The (110) facet of Al2 Mn1 Ni1 [P4/mmm] (7.8 Å film) was studied in LDA, where its magnetic moment per atom equals 0.61 μ_B/atom. A sheet of CrCl3 was studied in PBEsol, where its magnetic moment per atom equals 0.75 μ_B/atom. Within PBEsol, the (10-10) surface of PdNi [P-3m1] (4.6 Å film) is found to have a magnetic moment per atom of 0.54 μ_B/atom. Within PBEsol, the (110) facet of Fe2 Ni1 Pt1 [Pmmm] (8.5 Å film) is found to have a magnetic moment per atom of 1.68 μ_B/atom. C1 Mg1 Mn3 [Pm-3m] was studied in LDA, where its magnetic moment per atom equals 1.02 μ_B/atom. Within r2SCAN+rVV10, Ag3 Cu4 Ni1 [Cm] is found to have a magnetic moment per atom of 0.05 μ_B/atom. Within PBE, B4 Co1 Cr3 Fe1 Mo1 [Pm] is found to have a magnetic moment per atom of 0.23 μ_B/atom. Al1 Cd1 Cr1 S4 [Imma] was studied in HSE06, where its magnetic moment per atom equals 0.43 μ_B/atom. Within LDA, Ga1 Mn6 N2 Zn1 [Fm-3m] (remark: doubtful) is found to have a magnetic moment per atom of 0.62 μ_B/atom. The (110) facet of B2 Fe1 Ni3 [Fmm2] (3.6 Å film) was studied in LDA (remark: not the ground state), where its magnetic moment per atom equals 0.52 μ_B/atom. The (101) facet of Cs1 Mn2 P2 [I4/mmm] (10.9 Å film) was studied in PBEsol, where its magnetic moment per atom equals 0.87 μ_B/atom. Within PW91, a (111)-cut slab of Fe3 Pt1 (about 9 Å thick, with Ni for the outermost Fe) is found to have a magnetic moment per atom of 1.45 μ_B/atom.